| crystal | symmetry | system | method | remark | result | lab value |
|---|---|---|---|---|---|---|
| Cl5 I1 Mg3 | P31m | 2D sheet, 1L nanosheet | r2SCAN+rVV10 | - | theoretical smallest direct gap 5.819 eV | - |
| Ca1 Co1 Fe1 P2 | I-4m2 | (100)-oriented surface, 7.6 Å slab | r2SCAN meta-GGA | doubtful: it includes the strain energy of another functional's geometry | surface energy 1.70 J/m2 | - |
| gallium arsenide (GaAs) | - | point defect V_As×, 32-atom host supercell, Ga-rich regime | PBE+D3 | doubtful: it includes the strain energy of another functional's geometry | defect formation energy 2.58 eV | - |
| Hf1 N4 Nb3 | Imm2 | (100)-oriented surface, 4.5 Å slab | r2SCAN meta-GGA | - | theoretical band gap 0.00 eV | - |
| Cs2SnI6 | Fm-3m | (111) surface, 20.0 Å film | PBE+D3 | doubtful: it includes the strain energy of another functional's geometry | surface energy 0.17 J/m2 | - |
| titanium (Ti) | - | (0001) slab, ca. 14 Å thick, outermost titanium exchanged for cobalt | DFT (PBE) | - | net moment 0.38 μB/atom | - |
| gallium nitride (GaN) | - | point defect H_i×, 36-atom host supercell, Ga-rich regime | DFT (PBEsol) | - | defect formation energy 2.78 eV | - |
| Mo1 Se1 Te1 | P-6m2 | point defect Se_Mo× (next to 6 Te), relative to the pure elements, supercell of 24 atoms | DFT-LDA | doubtful: it includes the strain energy of another functional's geometry | defect formation energy 2.69 eV | - |
| altaite (lead telluride) | - | (110)-oriented surface, 11.5 Å slab | DFT (PBEsol) | - | electron affinity 4.32 eV | PbTe (Fm-3m): electron affinity 4.7 eV |
| L10 CoPt | - | (110)-oriented surface, 9.4 Å slab | DFT (PBEsol) | - | density of states within about 0.2 eV of the Fermi level 1.427 states/eV per atom; largest spin moment on one atom 2.003 μB | - |
| Ga3TeSe2 | - | sheet | DFT-LDA | - | ionization energy 5.68 eV | - |
| Al2 As1 Ga2 P3 | Cm | - | r2SCAN meta-GGA | - | static permittivity 10.7 | - |
| Al1 Cu1 | P-6m2 | (11-20)-oriented surface, 7.0 Å slab | DFT (PBE) | - | mean distance to the nearest neighbour 2.500 Å; distance between the film's outermost nuclei 5.646 Å; shortest distance between two atoms 2.478 Å | - |
| WMoC | P21212 | - | PET-OMat-S (machine-learned potential) | - | bulk modulus 307 GPa | - |
| Al4 Cd1 O8 Zn1 | F-43m | - | DFT (PBE) | - | bulk modulus 180 GPa | - |
| Nb1 Ni1 Si1 | P4_2/mmc | (101)-oriented surface, 13.2 Å slab | DFT-LDA | - | theoretical band gap 0.00 eV | - |
| Al2PAs | R3m | neutral As vacancy, 28-atom cell, from the pure elements | r2SCAN meta-GGA | doubtful: it includes the strain energy of another functional's geometry | defect formation energy 4.44 eV | - |
| θ-tantalum nitride | - | (11-20)-oriented surface, 7.4 Å slab | DFT (PBE) | - | mean distance to the nearest neighbour 2.151 Å; distance between the film's outermost nuclei 5.717 Å; shortest distance between two atoms 2.063 Å | - |
| corundum-type V2O3 | R-3c | - | DFT (PBE) | doubtful | density of states within about 0.2 eV of the Fermi level 0.318 states/eV per atom; spin polarisation near the Fermi level 41.38 % | - |
| C1 Nb2 S2 | - | point defect N_C in a sheet, 25% N substitution | DFT (PBE) | - | density of states within about 0.4 eV of the Fermi level 0.261 states/eV per atom | - |
| Hf3 S4 Se2 | Cm | - | MACE-MPA-0+D3(BJ) (machine-learned potential) | - | energy of formation -1.60 eV/atom | - |
| NaH3SeO5 | Cc | - | r2SCAN meta-GGA | - | density 2.665 g/cm³; mean distance to the nearest neighbour 1.379 Å; lattice constant a 8.010 Å; lattice constant b 7.931 Å; lattice constant c 8.136 Å; β of the conventional cell 116.9 ° | - |
| Mg1 S3 Se1 Zn3 | Cm | (010)-oriented surface, 3.9 Å slab | PBE+D3 | - | theoretical smallest direct gap 3.562 eV | - |
| V2HfTa2C5 | Imm2 | - | DFT (PBE) | - | lattice constant a 3.121 Å; lattice constant b 4.405 Å; lattice constant c 15.55 Å; density 10.91 g/cm³; mean distance to the nearest neighbour 2.177 Å; shortest distance between two atoms 2.153 Å | - |